Simulation summary

r2SCAN+rVV10//rev-vdW-DF2 gives WF6(ads) → WF5(ads) + F(ads) on Si-terminated tetragonal WSi2(112) (remark: this method puts whole depositions too far uphill) a reaction energy (each species adsorbed separately) of -1.25 eV.

PBEsol on r2SCAN geometries gives substitutional Ge on the Ti site in amorphous Ti42C17N41 (mean over sites) (remark: not checked against measurements; a learned potential made the glass; some hops differ from the host atom's; sites were chosen for an easy hop of the host's atom) a binding energy to a neighbouring Ti vacancy (positive if they attract) of 0.68 eV.

scalar-relativistic PBE0 gives an isolated neutral Cl–Cl atom pair (lowest electronic state found, relative to the separate atoms) (remark: not checked against measurements) an interaction energy (0.15 Å apart) of 10254.6 eV, an interaction energy (0.2 Å apart) of 5890.0 eV, an interaction energy (0.25 Å apart) of 3725.3 eV, an interaction energy (0.3 Å apart) of 2564.0 eV, an interaction energy (0.35 Å apart) of 1820.6 eV and an interaction energy (0.4 Å apart) of 1289.8 eV.

r²SCAN predicts that a Si dangling bond (backed by three Si, a centre of the Pb family) near the interface of SiO2 on (110) silicon (0.7 Å into the Si from interface 2, total charge 0, reaction: Si• + H2O → Si-OH + H) (remark: one path at one site in one model; the bonds that change differ from those named; the released atom ends up bonded, not free; not checked against measurements) has an energy of the transition state relative to the neutral dangling bond alone and H2O in the gas of 1.06 eV.

PBEsol ΔSCF on r2SCAN+rVV10 geometries predicts that a C atom (in C2H5N; bonded to 3 H and N) of the adsorbed product of the step NMe2* → MeN=CH2* + H* (earlier: NMe2 is adsorbed alone) on pristine Mo(110) (coverage 0.89 per nm²) (remark: its lab check passed, but had no case like this; the product may have lower forms) has a core-level C 1s binding energy (from the Fermi level, calibrated to one measured line) of 285.37 eV.

detailed balance with unit sticking on r2SCAN+rVV10//rev-vdW-DF2 gives NO on (110)-oriented tetragonal MoSi2 with a mixed Mo/Si terminating layer (remark: the same calculation in rev-vdW-DF2 missed its lab check on binding energies; some starts fell apart, so it may be short-lived) a log10 of the desorption rate constant in s⁻¹ (200 °C) of -17.0, a log10 of the desorption rate constant in s⁻¹ (300 °C) of -11.1 and a log10 of the desorption rate constant in s⁻¹ (400 °C) of -6.9.

ωB97M-V//ωB97X-D3(BJ) predicts that the gas-phase dissociative ionization e⁻ + SiCpMe → SiCp + CH3⁺ + 2 e⁻ (remark: not checked against measurements) has a thermochemical threshold energy at 0 K of 12.75 eV.

transition-state theory on ωB97M-V//r2SCAN+rVV10 predicts that the reaction O-[C4H12NSi]* + Hf(NEtMe)4 → O-Hf(NEtMe)3* + [C4H12NSi]NEtMe (Hf(NEtMe)4 = tetrakis(ethylmethylamido)hafnium) at a full inhibitor layer of bis(dimethylamino)dimethylsilane (bound by SiMe2(NMe2)2 + H* → SiC4H12N* + C2H7N; 2.1 per nm²), less one molecule per cell, on amorphous SiO2 with 4.1 OH/nm² (1.45 nm² cell, gas at 10 Pa) (remark: not checked against measurements; one patch of a glass that a learned potential made; the reference layer relaxed to a lower form; the slab has a lower form; with estimated vibrations) has a log10 of the rate constant of the reaction from the adsorbed state in s⁻¹ (250 °C) of -3.5.

HSE06 predicts that iron substituting for titanium in anatase (TiO2) (charge 0, spin 2, about D2d symmetry, nucleus: Ti with 6 O at 1.88 to 2.01 Å, 3.04 Å from the atom with the most spin, mean of 4 alike) (remark: hardly checked against measurements for such a metal) has a principal ⁴⁷Ti hyperfine value (smallest in size) of -0.49 MHz, a principal ⁴⁷Ti hyperfine value (middle in size) of -0.58 MHz, a principal ⁴⁷Ti hyperfine value (largest in size) of -1.21 MHz and a core-polarization part of the isotropic ⁴⁷Ti hyperfine coupling of 0.06 MHz.

r2SCAN+rVV10//rev-vdW-DF2 predicts that dissociation of adsorbed SiH3Cl into SiH2Cl* and H* on Si-terminated NbSi2(10-12) (remark: not checked against measurements) has a reaction energy (each species adsorbed separately) of -0.57 eV.

PBEsol predicts that Sn-doped m-Hf0.5Zr0.5O2 (P21/c), 6.25 cat% Sn (clamped to the polar phase's (001) plane at +2% biaxial strain, in its own lowest orientation, one quasi-random Hf15Zr15Sn2O64 cell) (remark: not checked against measurements) has a shortest edge of the pseudocubic cell of 5.129 Å, a middle edge of the pseudocubic cell of 5.133 Å and a longest edge of the pseudocubic cell of 5.353 Å.

rev-vdW-DF2//r2SCAN+rVV10 gives bis(ethylcyclopentadienyl)ruthenium adsorbed on m-ZrO2(-111) hydroxylated with 4.5 bridging OH nm⁻² (1.33 nm² cell) (remark: not checked against measurements) a molecular adsorption energy (negative if bound) of -0.88 eV.

harmonic transition-state theory on optB88-vdW//rev-vdW-DF2 gives the elementary step CH3N(CH2)CH2C(CH2)O* + * → CH2N(CH2)CH2C(CH2)O* + H* on Cu(111) (remark: the same calculation in rev-vdW-DF2 missed its lab check on barriers) a log10 of the forward rate constant in s⁻¹ (200 °C) of 5.3, a log10 of the forward rate constant in s⁻¹ (300 °C) of 6.8, a log10 of the forward rate constant in s⁻¹ (400 °C) of 7.9 and a log10 of the backward rate constant in s⁻¹ (300 °C, per site at unit coverages) of 10.8.

HSE06 gives wz-AlN:Ca,V with 33.3% Ca and 16.7% V as percentages of all cation sites (stress-free, one quasi-random Al24Ca16V8N48 cell) a longitudinal sound speed along c at open circuit of 7.31 km/s.

ωB97M-V/SMD//B3LYP-D4 gives Ge-Si bond breaking by F⁻(aq) in SiGe modeled as a Ge(SiH3)(OH)2-SiH3 cluster (2 further explicit waters, etchant at 1 mol/L, an alternative to the lowest path found, direct path with no adduct) (remark: this method missed its lab check; rough, as a constrained structure stands in for a saddle; ωB97M-V's barriers for Ge and SiGe are far above those from measured etch rates) a Gibbs energy barrier at 25 °C (largest rise from the reactants or any minimum reached first) of 107.5 kJ/mol.

harmonic transition-state theory on rev-vdW-DF2 predicts that the surface reaction AlI2(ads) + NiCl2(ads) → AlClI2(ads) + NiCl(ads) on Al/Ni-terminated NiAl(110) (remark: this method missed its lab check on barriers; a pose with a barely broken bond is lower; further bonds break past the saddle) has a log10 of the backward rate constant in s⁻¹ (300 °C, per site at unit coverages) of 8.5.

PBE0-D3(BJ)/SMD//B3LYP-D4 with 12 explicit outer waters gives the aqueous equilibrium [Ru(H2O)6]³⁺ + C10H12N2O8⁴⁻ ⇌ [Ru(C10H12N2O8)(H2O)]⁻ + 5 H2O (ligand, in any protonation state: ethylenediaminetetraacetate) (remark: the same calculation in ωB97M-V/SMD missed its lab check; the method's mean absolute error on like measurements is 2.2 log units; a structure keeps a stray imaginary mode) a log10 of the binding constant at 25 °C of 47.4.

RPBE predicts that Al-site P in the Σ5 (310)/[001] symmetric tilt GB of RuAl with the CsCl structure (1.18 solute atoms per nm²) (remark: not checked against measurements) has a segregation energy from the same sort of site in bulk RuAl (negative if bound) (most stable site) of -0.59 eV.

r2SCAN+rVV10 gives a vacant O site near the interface of (001)-oriented monoclinic HfO2 on amorphous SiO2 (2.2 Å into the amorphous SiO2 from interface 1, total charge 0, reaction: Si-Si + H2O → Si-OH + H-Si) (remark: one path at one site in one model; a route with other bond changes is lower; an end point may not be fully relaxed; may include a change elsewhere in the stack; not checked against measurements) a forward barrier of 1.51 eV and a reverse barrier of 2.58 eV.

r2SCAN+rVV10 gives wz-AlN:Ca,Ti with 25% Ca and 25% Ti as percentages of all cation sites (stress-free, one quasi-random Al24Ca12Ti12N48 cell) a static permittivity perpendicular to c (at fixed strain) of 10.98 and a static permittivity along c (at fixed strain) of 13.40.

r2SCAN+rVV10 predicts that one Ru atom on a free-standing 1H-MoTe2 sheet with an O impurity on one Te site of the upper surface (at the transition state for passing through) has a deformation energy of the sheet of 2.06 eV.

r2SCAN+rVV10 gives the reaction H2O(g) → OH* + H* (dissociative adsorption; OH goes to the Si atom and H to the C atom) at an atom of a step's edge and the lower terrace's nearest (bare C and bare Si) on stepped (0001) surface of 4H-SiC (bilayer step height), all other surface sites capped by H (2.62 nm² cell) (remark: not checked against measurements) a reaction energy (from the separated reactants to the product) of -4.67 eV.

transition-state theory on r2SCAN+rVV10 gives the reaction O-H* + MoCp2H2 → O-MoH2(C5H5)* + CpH (with that O pulled off the surface; MoCp2H2 = bis(cyclopentadienyl)dihydridomolybdenum) on Cu2O(100) with 5.6 bridging OH per nm² (a model of copper's native oxide) (1.43 nm² cell, gas at 10 Pa) (remark: this method missed its lab check on sticking probabilities; other bonds change too; with estimated vibrations) a log10 of the reverse rate constant in s⁻¹ (250 °C) of 4.8.

HSE06 predicts that the complex formed by carbon substituting for oxygen and nitrogen substituting for oxygen in m-HfO2 (charge +2, spin 1/2, on the O site with 3 Hf at a mean 2.08 Å and the O site with 3 Hf at a mean 2.08 Å, about C1 symmetry) has a net spin on all the C atoms of 0.41 electrons, a net spin on all the Hf atoms of 0.23 electrons, a net spin on all the N atoms of 0.22 electrons and a net spin on all the O atoms of 0.14 electrons.